compound, space group, case, theory, lowest optical phonon at the zone centre (negative if imaginary) [cm⁻¹], mean electronic relative permittivity, long-wavelength refractive index (mean over directions)
Cs5K3S2Se2, Cm, "+2.4% [100] uniaxial strain, lateral dimensions fixed", DFT (r2SCAN), 33.19, 3.186, 1.785